a tetragonal P42/nmc Hf0.5Zr0.5O2 (100) film sandwiched between Ir(110) electrodes under short-circuit conditions (8 cation planes thick, ordered alloy, clamped to the polar phase's lattice, pseudocubic indices, fourfold axis in the plane along the polar phase's long axis, fcc Ir strained to fit the film, abrupt single-domain model) was studied in r2SCAN+rVV10 (remark: not checked against measurements), where its zero-field out-of-plane polarisation of the structure at the film centre, referenced to the cubic fluorite phase equals 0.0 μC/cm², its electric flux density D at mid-thickness of the film equals 0.0 μC/cm² and its mid-film strain along the film normal, referenced to bulk with identical in-plane lattice constants equals 0.2 %.
a shorted capacitor of polar (Pca21) ZrO2 (001) between Ti-ended TiN(111) electrodes (8 cation planes thick, rock-salt TiN strained to fit the film, abrupt single-domain model, polarization counted from cubic fluorite, with 1/2 F added for each outermost cation at its top interface, polarized away from the top interface) was studied in r2SCAN+rVV10 (remark: not checked against measurements; a band edge is near the Fermi level in r2SCAN+rVV10, so carriers may spill into the film), where its zero-field out-of-plane polarisation of the structure at the film centre, referenced to the cubic fluorite phase equals 47.8 μC/cm² and its electric flux density D at mid-thickness of the film equals 46.4 μC/cm².
Within r2SCAN+rVV10, a shorted capacitor of tetragonal (P4mm) PbZr0.5Ti0.5O3 (001) between O-ended IrO2(101) electrodes (11 cation planes thick, ending in (Zr,Ti)O2, ordered alloy, rutile IrO2 strained to fit the film, abrupt single-domain model) (remark: not checked against measurements; the electrode is strained by up to 5.9%; an electrode reconstructed) is found to have a zero-field out-of-plane polarisation of the structure at the centre of the film of 60.9 μC/cm², an electric flux density D at mid-thickness of the film of 57.9 μC/cm² and a mid-film strain along the film normal, referenced to bulk with identical in-plane lattice constants of -2.1 %.
Within r2SCAN+rVV10, a shorted FeCAP made of (111)-oriented Pca21 HfO2 and Ru(0001) electrodes (6 cation planes thick, hcp Ru strained to fit the film, abrupt single-domain model, polarization counted from cubic fluorite, with 1 O added for each outermost cation at its top interface, polarized away from the top interface) (remark: not checked against measurements) is found to have a zero-field out-of-plane polarisation of the structure at the film centre, referenced to the cubic fluorite phase of 23.9 μC/cm², an electric flux density D at mid-thickness of the film of 21.9 μC/cm², a mid-film strain along the film normal, referenced to bulk with identical in-plane lattice constants of 0.2 % and an average out-of-plane polar off-centering of cations relative to anions in the bulk of 0.17 Å.
Within r2SCAN+rVV10, a shorted capacitor of wurtzite Zn0.67Mg0.33O (0001) between N-ended WN(0001) electrodes (8 cation planes thick, ordered alloy with zigzag chains of the rarer cation, NiAs-type WN strained to fit the film, abrupt single-domain model) (remark: not checked against measurements; an electrode reconstructed; carriers spilled into the film in r2SCAN+rVV10, so barriers and fields reflect a pinned band edge, not the interface) is found to have an out-of-plane zero-field polarization of the structure at the film center, relative to the layered hexagonal phase of 80.3 μC/cm² and an electric flux density D at mid-thickness of the film of 79.3 μC/cm².
a shorted capacitor of tetragonal (P42/nmc) Hf0.5Zr0.5O2 (100) between RuAl(110) electrodes (8 cation planes thick, ordered alloy, clamped to the polar phase's lattice, pseudocubic indices, fourfold axis in the plane along the polar phase's long axis, CsCl-type RuAl strained to fit the film, abrupt single-domain model) was studied in r2SCAN+rVV10 (remark: not checked against measurements), where its zero-field out-of-plane polarisation of the structure at the film centre, referenced to the cubic fluorite phase equals 0.7 μC/cm², its electric flux density D at mid-thickness of the film equals 0.8 μC/cm² and its mid-film strain along the film normal, referenced to bulk with identical in-plane lattice constants equals 0.1 %.
Within r2SCAN+rVV10, an MFM capacitor of P4mm-phase PbTiO3 (001) with its O-terminated IrO2(110) top and bottom electrodes shorted (11 cation planes thick, ending in TiO2, rutile IrO2 strained to fit the film, abrupt single-domain model) (remark: not checked against measurements; an electrode reconstructed; a band edge is near the Fermi level in r2SCAN+rVV10, so carriers may spill into the film) is found to have a zero-field out-of-plane polarisation of the structure at the centre of the film of 79.5 μC/cm² and an electric flux density D at mid-thickness of the film of 78.2 μC/cm².
Within r2SCAN+rVV10, a (001)-oriented ferroelectric PbZr0.5Ti0.5O3 film (P4mm) sandwiched between short-circuited nickel-terminated NiAl(001) electrodes (17 cation planes thick, ending in PbO, ordered alloy, CsCl-type NiAl strained to fit the film, abrupt single-domain model) (remark: not checked against measurements) is found to have a zero-field out-of-plane polarisation of the structure at the centre of the film of 79.8 μC/cm², an electric flux density D at mid-thickness of the film of 78.6 μC/cm², a mid-film strain along the film normal, referenced to bulk with identical in-plane lattice constants of -0.4 % and an average out-of-plane polar off-centering of cations relative to anions in the bulk of 0.42 Å.
a shorted capacitor of wurtzite Al0.67Sc0.33N (0001) between Ru(0001) electrodes (8 cation planes thick, ordered alloy with zigzag chains of the rarer cation, hcp Ru strained to fit the film, abrupt single-domain model, with 1/3 N added for each outermost cation at its top interface, polarized away from the top interface) was studied in r2SCAN+rVV10 (remark: not checked against measurements), where its out-of-plane zero-field polarization of the structure at the film center, relative to the layered hexagonal phase equals 104.7 μC/cm², its electric flux density D at mid-thickness of the film equals 103.8 μC/cm², its mid-film strain along the film normal, referenced to bulk with identical in-plane lattice constants equals -0.1 % and its average out-of-plane polar off-centering of cations relative to anions in the bulk equals 0.50 Å.
Within r2SCAN+rVV10, a short-circuited metal-insulator-metal stack (metal: Pt(111), insulator: wurtzite AlN(0001)) (8 cation planes thick, fcc Pt strained to fit the film, abrupt single-domain model, with 2/3 N added for each outermost cation at its top interface, polarized away from the top interface) (remark: not checked against measurements; an electrode reconstructed) is found to have an out-of-plane zero-field polarization of the structure at the film center, relative to the layered hexagonal phase of 134.4 μC/cm², an electric flux density D at mid-thickness of the film of 133.8 μC/cm² and a mid-film strain along the film normal, referenced to bulk with identical in-plane lattice constants of 0.0 %.
the short-circuited TiN(111)/Pca2_1-HfO2(001)/TiN(111) heterostructure with each electrode terminated by its Ti plane (8 cation planes thick, rock-salt TiN strained to fit the film, abrupt single-domain model, polarization counted from cubic fluorite, with 1 O added for each outermost cation at its top interface, polarized away from the top interface) was studied in r2SCAN+rVV10 (remark: not checked against measurements), where its zero-field out-of-plane polarisation of the structure at the film centre, referenced to the cubic fluorite phase equals 52.0 μC/cm², its electric flux density D at mid-thickness of the film equals 51.4 μC/cm², its mid-film strain along the film normal, referenced to bulk with identical in-plane lattice constants equals -0.1 % and its average out-of-plane polar off-centering of cations relative to anions in the bulk equals 0.29 Å.
Within r2SCAN+rVV10, a shorted capacitor of polar (Pca21) Hf0.5Zr0.5O2 (001) between O-ended IrO2(100) electrodes (8 cation planes thick, ordered alloy, rutile IrO2 strained to fit the film, abrupt single-domain model, polarization counted from cubic fluorite, with 1 O added for each outermost cation at its top interface, polarized away from the top interface) (remark: not checked against measurements; the film became distorted at an interface) is found to have a zero-field out-of-plane polarisation of the structure at the film centre, referenced to the cubic fluorite phase of 29.4 μC/cm², an electric flux density D at mid-thickness of the film of 24.1 μC/cm², a mid-film strain along the film normal, referenced to bulk with identical in-plane lattice constants of 0.7 % and an average out-of-plane polar off-centering of cations relative to anions in the bulk of 0.29 Å.
a shorted capacitor of polar (Pca21) ZrO2 (111) between Ag(111) electrodes (6 cation planes thick, fcc Ag strained to fit the film, abrupt single-domain model, polarization counted from cubic fluorite) was studied in r2SCAN+rVV10 (remark: not checked against measurements; the electrode is strained by up to 6.2%), where its zero-field out-of-plane polarisation of the structure at the film centre, referenced to the cubic fluorite phase equals 26.0 μC/cm², its electric flux density D at mid-thickness of the film equals 24.5 μC/cm² and its mid-film strain along the film normal, referenced to bulk with identical in-plane lattice constants equals 0.2 %.
a shorted capacitor of polar (Pca21) Hf0.5Zr0.5O2 (001) between O-ended RuO2(100) electrodes (6 cation planes thick, ordered alloy, rutile RuO2 strained to fit the film, abrupt single-domain model, polarization counted from cubic fluorite, polarity named as it started) was studied in r2SCAN+rVV10 (remark: not checked against measurements; rough, as the film has no bulk-like middle; the film distorted out of its phase), where its zero-field out-of-plane polarisation of the structure at the film centre, referenced to the cubic fluorite phase equals 10.5 μC/cm² and its mid-film strain along the film normal, referenced to bulk with identical in-plane lattice constants equals 1.3 %.